{"compound": "Sn2Si5C2Ge5", "space_group": "R3m", "system": "+2% uniaxial strain along [0001]", "method": "GFN1-xTB (tight binding)", "D(E) averaged from about 0.4 eV below to about 0.4 eV above E_F [states/eV per atom]": 0.167}
{"compound": "monoclinic ZrTa2C3", "space_group": "C2/m", "system": "+2.25% (001) biaxial strain", "method": "DFT (PBEsol)", "D(E) averaged from about 0.4 eV below to about 0.4 eV above E_F [states/eV per atom]": 0.304, "strain energy E_s [meV atom⁻¹]": 20.45, "average in-plane stress (tensile positive) [GPa]": 12.56}
{"compound": "CuAl2-type chromium diantimonide", "space_group": "I4/mcm", "system": "FM", "method": "WC", "D(E) averaged from about 0.4 eV below to about 0.4 eV above E_F [states/eV per atom]": 0.700, "spin polarisation of the electronic states near the Fermi level [%]": 23.59, "largest atomic spin magnetic moment [μ_B]": 2.219, "lab value": "CrSb2 (marcasite/loellingite type, Pnnm): ordered moment = 1.94 μB (for Cr, 4 K, neutron diffraction)"}
{"compound": "monoclinic Co2Pt5IrSi8", "space_group": "Cm", "method": "r2SCAN meta-GGA", "D(E) averaged from about 0.4 eV below to about 0.4 eV above E_F [states/eV per atom]": 0.204}
{"compound": "orthorhombic AgInSnO4", "space_group": "Pmc21", "method": "DFT (PBE)", "D(E) averaged from about 0.4 eV below to about 0.4 eV above E_F [states/eV per atom]": 0.046}
{"compound": "orthorhombic NbW2ReS8", "space_group": "Pmm2", "method": "DFT-LDA", "D(E) averaged from about 0.4 eV below to about 0.4 eV above E_F [states/eV per atom]": 0.355}
{"compound": "monoclinic Mo2Pt4NiSi5", "space_group": "Pm", "system": "uniaxial strain ε = +1% along [001]", "method": "DFT-LDA", "D(E) averaged from about 0.4 eV below to about 0.4 eV above E_F [states/eV per atom]": 0.462}
{"compound": "trigonal HfMoSe4", "space_group": "P-3m1", "system": "-0.75% (0001) biaxial strain", "method": "PBE+D3(BJ)", "D(E) averaged from about 0.4 eV below to about 0.4 eV above E_F [states/eV per atom]": 0.201, "strain energy E_s [meV atom⁻¹]": 1.606, "average in-plane stress (tensile positive) [GPa]": -1.427}